* NiCu₂O₃ [Pmmn], (100)-oriented surface, 5.9 Å film: HSE06 (remark: not the ground state) net spin moment 0.7 Bohr magnetons per atom
* TeO₂ [Pmc2₁]: r²SCAN+D3(BJ) photon energy at which the absorption coefficient reaches 10 μm⁻¹ 4.029 eV, reflectance (589 nm) 15.80 %, real refractive index (589 nm) 2.319, extinction coefficient k at 589 nm 0.000, real refractive index (193 nm) 2.068, extinction coefficient k at 193 nm 1.538; vs measured: TeO2 (phase not stated): refractive index = 2.279 (linear index)